First-principles data

hexagonal Hf15Zr (P-6m2) by r2SCAN -> Hf 5d orbital occupancy per atom 3.0, barycentre of the filled part of the Hf 5d band referenced to the Fermi energy -1.78 eV, Zr 4d orbital occupancy per atom 3.1, barycentre of the filled part of the Zr 4d band referenced to the Fermi energy -1.73 eV